- Al₃P₂As (space group Imm2, no. 44), (001) biaxial strain, ε = +0.8%: LDA cell volume per atom 21.0 Å^3/atom
- TaNbTi₂Si₄ (space group Pmmm, no. 47), (010) biaxial strain, ε = -1.6%: PBE unit-cell parameter a 3.519 angstrom, lattice parameter b 4.613 angstrom, c-axis lattice parameter 7.417 angstrom, ρ 6.645 g/cm^3, ⟨d_NN⟩ 2.538 angstrom, d_min(Si–first shell) 2.519 angstrom
- SnPbI₆ (space group R3, no. 146): PBE0@PBE calculated band gap 2.04 eV
- TaLuO₄ (space group P4̄m2, no. 115), P = 4 GPa: GW (G₀W₀@PBE) (remark: doubtful: the step to a band edge, which was taken from another method's bands, may not hold here) calculated minimum direct band gap 2.454 eV